First-principles data

| Crystal | Symmetry | Case | Functional | Remark | Result |
|---|---|---|---|---|---|
| W | #229 | pair of carbon and oxygen interstitials, 108-site cell, d(C–O) = 3.63 Å, 1 host neighbor in common, CN(C–W) = 6, CN(O–W) = 4 | RPBE on rescaled r2SCAN geometries | not checked against measurements; the interaction reaches far, so further shells and periodic images may matter | binding energy (positive for attraction) 0.282 eV |
| rutile TiO₂ | - | nearest-neighbor Al_Ti–Hᵢ pair, charge +1, spin 1/2, about C1 symmetry, nucleus: Al with 6 O at 1.87 to 1.96 Å, part of the defect, 1.94 Å from the atom with the most spin | DD-PBE0 on HSE06 geometries | - | quadrupole coupling constant CQ(²⁷Al) -2.00 MHz; Voronoi spin population of the atom -0.006 electrons |
| clean diamond(001)-2×1 | - | neutral P atom on C's site, 1.01 nm² surface cell | r2SCAN+rVV10 | a carrier lies partly on the slab's underside; a structure isn't fully relaxed; its electronic state is in doubt; the reference's carrier lies at the surface, so it depends on that one's depth | ⟨d(P–host)⟩ for P in atomic layer 2 1.74 angstrom |
| clean CoO(100) surface | - | reaction Co* + Ga(CH3)3(g) → [1 Ga in Co's place, with 1 CH3 adsorbed]* + Co(CH3)2(g) at a top Co atom (originally bonded to 5 O), 1.42 nm² surface cell | RPBE//r2SCAN+rVV10 | not checked against measurements | conversion reaction energy 1.41 eV |
| CH₂CH₂OH/Mo(110) with 2.3 acac nm⁻² preadsorbed | - | 1.75 nm² cell, acac: acetylacetonate | rev-vdW-DF2 | this method missed its lab check on clean surfaces; the layer has a lower arrangement that the search missed | reaction energy to form it from the gases CH₄, H₂O and H₂ 1.28 eV |
| cubic Y₂O₃ | - | Si_Y center, charge 0, spin 1/2, on the Y site with 6 O at a mean 2.28 Å, about C1 symmetry, nucleus: O with 4 Y at 2.21 to 2.31 Å, 2.31 Å from the atom with the most spin | DD-PBE0 on HSE06 geometries | this charge is never the stable one | ¹⁷O isotropic hyperfine coupling constant -11.0 MHz; ¹⁷O anisotropic HFCC A_aniso (A∥ = A_iso + 2A_aniso) -1.86 MHz; electric quadrupole interaction constant eQV_zz/h of O-17 -0.90 MHz; Voronoi spin population of the atom 0.041 electrons |
| OsAl | Pm-3m | free-standing 0.43 nm thick (111) film, 5 atomic layers, both faces Al-terminated | RPBE on rescaled r2SCAN geometries | not checked against measurements | energy per atom relative to the bulk crystal at 0 K (excess atoms referenced to Al metal) 0.763 eV atom⁻¹; excess energy per unit nominal surface area at 0 K with metallic aluminum as the reference for surplus atoms 1.92 J m-2 |
| AlN (aluminum nitride) | - | nearest-neighbor Li_Al–Si_Al pair, charge 0, spin 1/2, about C1 symmetry, nucleus: Al with 4 N at 1.86 to 1.92 Å, 1.88 Å from the atom with the most spin | r2SCAN on HSE06 geometries | - | quadrupole coupling constant CQ(²⁷Al) -4.48 MHz; Voronoi spin population of the atom -0.003 electrons |
| fluorinated m-HfO₂(001) with 7.6 bridging F/nm² | - | F atom (in C4F5; bonded to C, and to Hf of the surface) of reacted hexafluorobutadiene (split into C4F5 (on Hf and O) and F (on Hf)), adsorbed at an areal density of 0.95/nm² | r2SCAN ΔSCF on r2SCAN+rVV10 geometries | not checked against measurements; one of several forms of this termination; the surface is metastable, as it has a lower form; other products may be lower | gas-phase-referenced F 1s CLS (C₄F₆, F bonded to C, F–C 1.35 Å) -0.24 eV; initial-state part of the F 1s shift (relative to F bonded to C in gaseous C4F6, F-C 1.35 Å) 1.38 eV; final-state (screening) part of the F 1s shift (relative to F bonded to C in gaseous C4F6, F-C 1.35 Å) -1.62 eV |
| Ti(NMe2)4 adsorbed on hydroxylated rutile SnO2(110), with 4.7 terminal OH and 4.7 bridging OH per nm² | - | coverage 0.78 per nm², reacted: TiC8H25N4 (with H from the surface, on O) | r2SCAN+rVV10 | not checked against measurements; depends on the slab's thickness; other products may be lower | ΔE_ads, reactive, from the gas phase (exothermic < 0) -1.73 eV |
| glassy MgSiO₃ | - | reaction Mg-O + NH3 → Mg-NH2 + H-O of one molecule with one Mg-O bond, at one typical 2.19 Å bond of the attacked MgO6 unit, leaving-group O attached to 1 Si and 3 Mg, its other bonds at 90°, 90° and 99° to this one | PBE0-D3(BJ) on r2SCAN+rVV10 geometries | barely checked against measurements; a learned potential made the glass; other bonds change too; probably about 0.2 eV too low, to judge by coupled cluster on molecules; the search is unsure in glasses with a metal; leaves out any barrier to the bond's final parting; a higher saddle may lie on the way | E(TS) − E(free molecule) − E(empty glass) 1.92 eV |
| the gas-phase dissociative ionization e⁻ + InMe2(iPr-amd) → InMe(iPr-amd) + CH3⁺ + 2 e⁻ | - | iPr-amd: N,N'-diisopropylacetamidinato | PBE0-D3(BJ)//ωB97X-D3(BJ) | not checked against measurements | thermochemical threshold at 0 K 12.70 eV |